DFT results

Compound & Case & Functional & Remark & Energy of the initial state with respect to the neutral site plus free H2O [eV] & Energy change from the isolated neutral site and gaseous H2O to the final state [eV] \\
\hline
regular Si-O bond near the interface of amorphous-SiO2-supported orthorhombic HfO2(100) & 0.6 Å into the amorphous SiO2 from interface 1, total charge 0, reaction: among the atoms of Si-O + H2O, a step that breaks Hf-O, Hf-O and O-H and forms Hf-O and O-H & r²SCAN+rVV10 & one path at one site in one model; not checked against measurements & -1.29 & 0.22 \\
a regular Si-O bond near the interface of HfO2/SiO2 on Si(110) & 1.0 Å into the amorphous SiO2 from interface 1, the upper (110) face of Si against SiO2, total charge 0, reaction: among the atoms of Si-O + H2O, a step that breaks O-H and forms O-H, O-Hf and Si-O & HISS & one path at one site in one model; an end point may not be fully relaxed; may include a change elsewhere in the stack; not checked against measurements & 0.34 & 0.68 \\